According to ωB97X-D3(BJ), the transition state of the gas-phase protolysis Ni(CH2CHCH2)Cp + CH3CH2OH → Ni(CH2CHCH2)(CH3CH2O) + CpH (singlet path) has a Ni-C distance (breaking bond) of 2.23 Å, a Ni-C Mayer bond order (breaking bond) of 0.77, a H-O distance (breaking bond) of 1.39 Å, a H-O Mayer bond order (breaking bond) of 0.26, a Ni-O distance (forming bond) of 1.88 Å and a Ni-O Mayer bond order (forming bond) of 0.56.